Computed values

[DFT (r2SCAN)] Sn2TiO4 (space group P42/mbc): volume per atom = 15.4 Å³ per atom